Computed values

Task: estimate the scalar-relativistic LDA result for a free pair of neutral zinc and krypton atoms (lowest-energy electronic solution found, vs. two non-interacting atoms) (remark: not checked against measurements).
Answer: interatomic potential at 0.6 Å 971.1 eV, interatomic potential at 0.7 Å 553.0 eV, interatomic potential at 0.8 Å 314.3 eV, interatomic potential at 0.9 Å 187.9 eV, interatomic potential at 1 Å 117.7 eV and interatomic potential at 1.1 Å 76.15 eV

Task: estimate the RPBE//rev-vdW-DF2 result for HCN on Ni(111) (remark: the same calculation in rev-vdW-DF2 missed its lab check).
Answer: adsorption energy (negative values indicate binding) -0.83 eV and energy of formation from CH₄(g), NH₃(g) and H₂(g) 2.37 eV

Q: What does B3LYP-D4/C-PCM with 12 explicit outer waters give for C₂H₈NO⁺ dissolved in water (singlet, protonated at alcohol O and amine N; ligand, in any protonation state: ethanolamine)?
A: The ⟨n_HB⟩ donated to outer-shell waters is 3.3 and the mean number of HOH···solute hydrogen bonds from the outer waters is 1.7.

Q: What does transition-state theory on optB88-vdW//r2SCAN+rVV10 give for (cyclopentadienyl)tris(dimethylamido)hafnium adsorbed on a full inhibitor layer of N,N-dimethylaniline (bound by PhNMe2 → C8H10N* + ½ H2; 2.0 per nm²) on W (110), bare (surface cell area 1.48 nm², p = 10 Pa) (remark: not checked against measurements; with estimated vibrations)?
A: The log10 of the equilibrium fractional coverage by the intact molecule at 250 °C, ignoring reactions is -5.5.

Task: estimate the LAK result for Lu₅NiPb₃ in P6₃/mcm (geometry optimized at the r²SCAN level).
Answer: average Fermi velocity 3.60 ×10⁵ m/s

Q: What does ωB97M(2)//PBE0-D3(BJ) give for the gas-phase reaction AlH2(dmap) → AlH2(CH3NCH2CH(CH3)O) + CH3 (dmap: 1-dimethylamino-2-propoxide) (remark: not checked against measurements)?
A: The reaction enthalpy Δ_rH at T = 298 K is 336.6 kJ mol⁻¹.

Q: What does PBEsol on HSE06 geometries give for As on Al's site in alpha-Al2O3 in R-3c (charge +1, spin 1/2, about C3 symmetry, nucleus: Al with 6 O at 1.82 to 1.99 Å, 2.86 Å from the atom with the most spin, mean of 3 alike) (remark: this charge is never the stable one)?
A: The ²⁷Al quadrupolar coupling constant is -2.42 MHz and the spin density integrated over the atom's Voronoi cell is -0.001 electrons.

Q: What does ωB97M-V//ωB97X-D3(BJ) give for gaseous Nb(O)H3 (name: trihydridooxoniobium)?
A: The cation relaxation energy (E_rearranged − E_neutral geometry) is -3.49 eV and the E(anion, optimized) − E(anion, neutral geometry) is -0.36 eV.

Task: estimate the DFT-r2SCAN result for an O atom (bonded to 3 In and 1 Ga; 2.66 Å from the defect) at interstitial H (charge +1; as a hydroxyl; nearest metals Zn at 2.4 Å, Ga at 2.5 Å, In at 2.6 Å, In at 2.7 Å and In at 2.7 Å) in amorphous phase of In-Ga-Zn-O with 2:1:1 cation stoichiometry (remark: not checked against measurements; a learned potential made the glass; without the cell's charged background, about 0.2 eV higher per unit of positive charge; with the core hole its sign may differ).
Answer: ΔE_B(O 1s, initial state) with respect to the pristine-film O average 0.21 eV and change in the atom's initial-state O 1s binding energy on introducing the defect 0.05 eV

Q: What does r2SCAN + Boltzmann transport with a constant relaxation time give for CaGe in Cmcm (r2SCAN cell and atomic positions, with b > a > c) (remark: this method missed its lab check on Hall coefficients for a constant mean free path; the mean Hall coefficient's sign depends on the scattering that is assumed; so anisotropic that a polycrystal's value can lie far from the mean)?
A: The ordinary Hall effect (OHE) coefficient in a weak a-axis magnetic field at 295 K (negative for electrons) is -5.40 ×10⁻¹⁰ m³/C, the ordinary R_H (B ∥ b, B → 0, 295 K) is 10.9 ×10⁻¹⁰ m³/C, the 295 K low-field ordinary Hall coefficient (B along c, electrons negative, holes positive) is 2.83 ×10⁻¹⁰ m³/C and the low-field ordinary Hall constant at 295 K, averaged over field directions (positive if hole-like) is 2.78 ×10⁻¹⁰ m³/C.

Q: What does PBE0-D3(BJ)//ωB97X-D3(BJ) give for the gas-phase dissociation CHBrI → CBrI + H (remark: not checked against measurements)?
A: The bond dissociation energy D_0 is 3.89 eV.

Task: estimate the HSE06 on r2SCAN geometries result for an In atom (bonded to 6 O; 3.69 Å from the defect) at an O vacancy holding one H (charge -1; as H on metal; the missing O was bonded to 3 In; nearest metals In at 1.5 Å, In at 2.1 Å, In at 2.4 Å, Zn at 2.4 Å and In at 3.6 Å) in amorphous ternary oxide containing indium and zinc in a mole ratio of 2 to 1 (remark: such values missed their lab check, which had only other elements; a learned potential made the glass; it may ionize in a larger cell; metals trap two of the electrons, and in HSE06 such forms are almost never as stable as charge +1; includes a lasting rearrangement of the glass).
Answer: ¹¹⁵In quadrupolar coupling constant C_Q 206 MHz